Task: estimate the HSE result for a (11-20) slab of Ba2Pd6GeAs in R-3m, No. 166 (thickness t = 6.7 Å).
Answer: density of states within about 0.2 eV of the Fermi level 0.304 states/eV per atom

Q: What does optPBE-vdW give for a (001) slab of cerium antimonide (CeSb) in Fm-3m, No. 225 (thickness t = 6.3 Å)?
A: The density of states within about 0.2 eV of the Fermi level is 2.304 states/eV per atom, the spin polarisation near the Fermi level is 93.35 % and the largest spin moment on one atom is 0.906 μB.